Simulation summary

ωB97M-V/SMD//B3LYP-D4 run on cleavage of the Si–Si bond in the Si cluster model SiH(OH)2-SiH3 by HF in water, 3 further explicit waters, etchant at 1 mol/L, associative path (remark: this method missed its lab check) finished: electronic energy of the pre-reaction complex with respect to the separated reactants = -33.5 kJ mol⁻¹, E_elec rel. to isolated reactants (TS1, Si-F formation/H transfer) = -6.0 kJ mol⁻¹, ΔE_elec of the intermediate (adduct) vs. separated reactants = -18.5 kJ mol⁻¹, electronic energy of the second transition state relative to the separated reactants (Si-Si breaks and 3 H transfers) = 20.7 kJ/mol, relative electronic energy of the product complex (separated reactants set to zero) = -169.3 kJ mol⁻¹
rev-vdW-DF2 run on the reaction CHCHCCHC* + O* → CCHCCHC* + OH* on Ni(111) (remark: not checked against measurements) finished: reaction energy for separately adsorbed reactants and products = 0.34 eV
LC-ωPBE-D3(BJ)/SMD//B3LYP-D4 with no outer waters run on aqueous conversion of [Zn(CH2N5)(OH)(H2O)2] (distorted tetrahedral, singlet, ligand bound by 1 ring N) to [Zn(CH3N5)(OH)2(H2O)] (tetrahedral, singlet, ligand bound by 1 ring N, protonated at ring N), balanced by liquid water; ligand, in any protonation state: 5-aminotetrazolate (remark: not checked against measurements) finished: ΔG⦵ at 25 °C = 9.4 kJ mol⁻¹
HSE06 ΔSCF on r2SCAN+rVV10 geometries run on pristine α-Al2O3(0001), surface Al atom (bonded to 3 O, and to C of the adsorbate; 0.3 Å above the adsorbate-free surface's top heavy atom) beside reacted AlMe2(OiPr) (split into C4H10AlO (on Al and O) and CH3 (on Al)), coverage 0.73 per nm² (remark: its lab check passed, but had no case like this; its calibration, in a metal, may not carry over; other products may be lower) finished: Al 2p3/2 core ionization energy (relative to the vacuum level of the surface with no adsorbate, calibrated using one experimental peak) = 79.22 eV
RPA@PBEsol//r2SCAN+rVV10 run on NH3/H:4H-SiC(0001), with each top-layer Si bonded to a single H, coverage 1.02 per nm², intact (remark: not checked against measurements) finished: ΔE_ads (negative means binding) = -0.06 eV
optB88-vdW//r2SCAN+rVV10 run on a-Si3N4 with 4.3 NH2/nm² and 4.3 NH/nm², reaction N-H* + Ru(EtCp)2 → N-Ru(EtCp)* + EtCpH (Ru(EtCp)2 = bis(ethylcyclopentadienyl)ruthenium) at a full inhibitor layer of 1,2,4-triazole (bound by triazole + NH2* → C2H2N3* + NH3; 3.4 per nm²), less one molecule per cell,, 1.16 nm² cell (remark: not checked against measurements; its edge-sharing tetrahedra may be unusually reactive; one patch of a glass that a learned potential made; the slab has a lower form) finished: apparent activation energy relative to the separated reactants = 1.74 eV, surface reaction barrier starting from the adsorbed state = 3.10 eV, ΔE‡ shift of the TS level by the inhibitor (inhibited − uninhibited, best site on each) = 0.44 eV, energy change of reaction from isolated reactants to adsorbed products = 0.80 eV, overall reaction energy, separated reactants to separated products = 1.67 eV
HSE06 on r2SCAN+rVV10 geometries run on monoclinic (P21/c) HfO2 with Mg on 9.38% of the cation sites and compensating vacancies on 4.69% of the O sites, stress-free, one quasi-random Hf29Mg3O61 cell (remark: not checked against measurements) finished: energy referenced to the polar Pca21 structure = -62.1 meV per formula unit
r²SCAN run on low-density amorphous InGaZnO4 (4.75 g/cm³), In atom (bonded to 3 O and 1 H; to 4 O without the defect; 1.77 Å from the defect) at an O vacancy holding one H (charge +1; as H on metal; the missing O was bonded to 1 In, 1 Ga and 1 Zn; nearest metals In at 2.0 Å, Zn at 2.0 Å, Ga at 3.4 Å, In at 3.6 Å and Zn at 4.1 Å) (remark: such values missed their lab check, which had only other elements; a learned potential made the glass) finished: quadrupole coupling constant C_Q of ¹¹⁵In = 373 MHz, EFG asymmetry parameter η = 0.49
HSE run on cubic diamond (C), substitutional Mg impurity, in its lowest form at each charge finished: (−/2−) charge transition level above the VBM = 2.96 eV, pressure dependence of the (-1/-2) level above E_V, d(E_T − E_V)/dP = 2 meV/GPa, pressure coefficient of the energy separation from the (-1/-2) level up to the CBM = 3 meV/GPa
r2SCAN+rVV10 run on OSG (SiCOH) with one methyl group per three Si atoms (modeled as Si30C10O55H30), reaction Si-CH3 + H2 → Si-H + CH4 of one molecule with one Si-CH3 bond, at one 1.84 Å bond picked for a low transition state, with the attacked Si bonded to 3 O and 1 C, and the leaving C to 3 H and 1 Si at angles of 109°, 110° and 115° to the bond, in the product (remark: the glass is a bond-switching model) finished: Bader atomic charge Q of the attacked silicon centre = 3.12 e, partial charge (Bader) on the attacking H of the molecule = -0.66 e
r2SCAN with HSE06 band edges run on rhombohedral AlF3, C interstitial (remark: a lower state may be missing; the guest may have taken a host atom's site; an unsure finite-size correction; the host's gap may be too narrow) finished: (4+/2+) charge transition level above the VBM = 2.52 eV, (4+/2+) charge transition level below the CBM = 7.99 eV
r2SCAN+rVV10 run on methylated amorphous SiO2 (a model of SiOCH), with 2.8 Si-CH3 and 1.4 OH per nm², reaction nPrCOOH → C4H7O2* + H* (by O-H scission, opening one of the surface's Si-O bonds; nPrCOOH = butanoic acid), 1.45 nm² cell (remark: not checked against measurements; one patch of a glass that a learned potential made; the slab may have a lower form) finished: energy change of reaction from isolated reactants to adsorbed products = -0.06 eV
r²SCAN run on Ti-substituted Pbca HfO2 (antipolar orthorhombic), Ti/(all cations) = 6.25%, clamped to the polar phase's (001) plane at -2% biaxial strain, in its own lowest orientation, one quasi-random Hf30Ti2O64 cell (remark: not checked against measurements) finished: energy difference from the polar Pca2_1 film, E − E_film(Pca2_1) = -37.4 meV per formula unit
ωB97M-V//ωB97X-D3(BJ) run on e + Co(CO)2(NO)(OH2) → H2O + Co(CO)2(NO)+ + 2e (dissociative ionization, gas phase) (remark: not checked against measurements; spin-contaminated) finished: thermochemical reaction threshold ΔE(0 K) = 7.80 eV
scalar-relativistic Hartree-Fock run on two-atom system of uncharged Co and Nb in free space, lowest electronic state found, relative to the separate atoms (remark: not checked against measurements) finished: interaction energy ΔE_int at 1.2 Å = 40.90 eV, interaction energy ΔE_int at 1.3 Å = 26.52 eV, interaction energy ΔE_int at 1.4 Å = 18.07 eV, interaction energy ΔE_int at 1.5 Å = 13.15 eV, interaction energy ΔE_int at 1.6 Å = 9.976 eV, interaction energy ΔE_int at 1.8 Å = 5.494 eV
r2SCAN+rVV10//rev-vdW-DF2 run on reaction NH3* → NH2* + H* on Ru(0001) precovered with 1.3 chd per nm², 1.59 nm² cell, chd: 1,3-cyclohexadiene (remark: the same calculation in rev-vdW-DF2 missed its lab check on clean surfaces' barriers; the search may have missed a lower arrangement of the layer) finished: activation energy from the adsorbed reactant = 1.23 eV, reverse activation barrier from the separately adsorbed products = 1.50 eV